First-principles data

With r²SCAN, we obtain for hexagonal ZnAuMn (space group P-62m, no. 189) a shear modulus G of 38.3 GPa, an E-modulus of 103 GPa, a Poisson's ratio of 0.34, a crystal density of 11 g/cm^3, a bulk modulus −V(∂P/∂V) of 106 GPa and a universal elastic anisotropy (A_U) of 0.22. With r²SCAN, we obtain for tetragonal NbZr (space group P4/nmm, no. 129) (remark: metallic, and in good metals electrons carry most of the heat) a κ_e (Wiedemann–Franz, 300 K) of 16 W/mK, a B/G of 4.51, a longitudinal elastic wave velocity (v_l) of 4.51 km/s, a transverse elastic wave velocity v_t of 1.87 km/s, a mean sound speed of 2.11 km/s, a Debye temperature of 229 K and a minimal lattice thermal conductivity (k_min) of 0.61 W/mK. As measured, Nb0.5Zr0.5 (alloy, bcc, Im-3m) has a Debye temperature of 238 K (calorimetric). Calculations on hexagonal PdY2As2 (space group P6_3mc, no. 186) with r²SCAN yield a ħω_p of 1.37 eV, a v_F,rms of 3.40 ×10⁵ m/s, a λ × ρ_0 of 106 ×10⁻¹⁶ Ω m², a lowest Drude plasma frequency of 1.04 eV, a maximum plasma frequency of 1.50 eV and a best-axis ρλ of 100 ×10⁻¹⁶ Ω m². With r²SCAN+U, we obtain for monoclinic Fe2CaF10 (space group Pc, no. 7) a separation of the two highest valence bands in the VBM spin channel of 0.50 eV. Calculations on orthorhombic Al5Ca3 (space group Cmcm, no. 63) with r²SCAN yield a mean Bader atomic volume of calcium of 15.5 Å³ and a mean Bader atomic volume of aluminum of 29.1 Å³. Calculations on Ca2Mg15In2 (space group R-3m) with r²SCAN yield an unscreened free-electron (Drude) plasma energy of 3.57 eV, an unscreened plasma energy (minimum over polarisation directions) of 3.38 eV, an energy of the lowest-lying plasmon of 10.67 eV, a quasi-static Q_LSPR (−ε_1/ε_2) at 633 nm of 1.4, a solar absorptance at zero transmittance of 20 % and a visible light transmission (VLT) through a 10 nm film of 20 %. With HSE06, we obtain for monoclinic TaSrBaN3 (space group C2/c, no. 15) a calculated direct band gap of 2.29 eV, a calculated band gap including spin-orbit coupling of 2.28 eV and a calculated minimum direct band gap with spin-orbit coupling of 2.28 eV. Calculations on rhombohedral ScY2LaSe6 (space group R3, no. 146) with r²SCAN+rVV10 yield a distance between the nearest scandium and selenium atoms of 2.72 Å, a distance between the nearest yttrium and selenium atoms of 2.79 Å and a distance between the nearest lanthanum and selenium atoms of 2.93 Å. Calculations on orthorhombic Mo3ThCs2O12 (space group Pnnm, no. 58) with r²SCAN yield a b-axis hole effective mass of 23 m_e and a hole eff. mass (a direction) of 29 m_e. Calculations on orthorhombic Zn6Au5Ni (space group Immm, no. 71) with r²SCAN yield a CIE 1976 lightness of 82, a CIELAB a* of 7, a b* value of 0.00 and a chroma C* of 7. With r²SCAN+rVV10, we obtain for monoclinic Lu2EuTe4 (space group P2/m, no. 10) a europium 5d density of states at the Fermi energy per eV per europium atom of 0.007, a europium 4f density of states at the Fermi energy per eV per europium atom of 0.81, a lutetium 5d density of states at the Fermi energy per eV per lutetium atom of 0.007, a lutetium 4f density of states at the Fermi energy per eV per lutetium atom of 0.00, a tellurium 5s density of states at the Fermi energy per eV per tellurium atom of 0.00 and a tellurium 5p density of states at the Fermi energy per eV per tellurium atom of 0.006. Calculations on ScMoB4 (space group Immm) with r²SCAN yield a shortest B–B bond length of 1.74 Å, a distance between the nearest scandium and boron atoms of 2.43 Å and a distance between the nearest molybdenum and boron atoms of 2.44 Å. Calculations on tetragonal Zn11Pr (space group I4_1/amd, no. 141) with r²SCAN yield an average volume per atom of 15.6 Å^3/atom. Calculations on Ta2CrFe (space group Cmcm) with r²SCAN yield a CIE 1976 lightness of 81, a CIELAB a* of 0.00, a b* value of 3 and a chroma C* of 3. With r²SCAN, we obtain for hexagonal TiBaGe3O9 (space group P-6c2, no. 188) a formation energy per atom of -2.40 eV atom⁻¹. Calculations on orthorhombic Tb3SbO7 (space group Cmcm, no. 63) with r²SCAN yield an occupation n_5d per Tb atom of 1.2, a band center ε_5d − E_VBM of occupied Tb states of -2.53 eV, an occupation n_5s per Sb atom of 0.7, a band center ε_5s − E_VBM of occupied Sb states of -8.00 eV, an occupation n_5p per Sb atom of 1.1 and a band center ε_5p − E_VBM of occupied Sb states of -4.75 eV. Calculations on monoclinic W2BaO6 (space group C2/m, no. 12) with r²SCAN+U yield a m(W) of 0.45 μ_B. Calculations on NiP4O11 (space group P21/c) with HSE06 yield a calculated direct band gap of 6.03 eV. With r²SCAN, we obtain for hexagonal Sn2Sr (space group P6_3mc, no. 186) a DOS at E_F of 0.071 per eV per atom. Calculations on orthorhombic Zn2Cu (space group Cmcm, no. 63) with r²SCAN yield an ε_2^inter(3 eV) of 20 and an ε_2^inter(5 eV) of 4.4. With r²SCAN, we obtain for Y2Co2Ge2C (space group C2/m) a formation energy per atom of -0.62 eV atom⁻¹. With r²SCAN+rVV10, we obtain for monoclinic Th2LiCs3Se6 (space group C2/m, no. 12) an average volume per atom of 33.7 Å^3/atom. With r²SCAN+rVV10, we obtain for hexagonal ZnCuRh2Ca4 (space group P-6m2, no. 187) (remark: metallic, and in good metals electrons carry most of the heat) a B/G of 2.72, a longitudinal elastic wave velocity (v_l) of 3.55 km/s, a transverse elastic wave velocity v_t of 1.76 km/s, a mean sound speed of 1.98 km/s, a Debye temperature of 196 K and a minimal lattice thermal conductivity (k_min) of 0.43 W/mK. Calculations on monoclinic Rb(UO2)2(C2O4)2(OH)·2H2O (space group P2_1/m, no. 11) with r²SCAN+U yield an occupation n_4p per Rb atom of 6.0, a band center ε_4p − E_VBM of occupied Rb states of -8.38 eV, an occupation n_6d per U atom of 1.7, a band center ε_6d − E_VBM of occupied U states of -3.32 eV, an occupation n_5f per U atom of 2.6 and a band center ε_5f − E_VBM of occupied U states of -1.66 eV.